r2SCAN + T-matrix and Boltzmann transport run on 4H-carborundum, platinum substituting for silicon, hexagonal Si position in the 4H lattice, charge q = -1, 3 unpaired e⁻, free-carrier scattering omitted, defects at 1E20/cm3, directional avg. (remark: this method missed its lab check on dopants that give free carriers; the defect's scattering is probably a little low; leaves out scattering by the defect's spin or reorientation) finished: lattice thermal conductivity at 300 K with defect scattering from force-constant changes only = 269 W/(m K)